First-principles data

| Compound | Space group | Functional | Remark | Energy of mixing from Ti and Nb in the P6/mmm structure [meV/atom] |
|---|---|---|---|---|
| hexagonal Nb5Ti | P-6m2 | LDA | doubtful: the cell and its end members may not have kept one structure | 7.580 |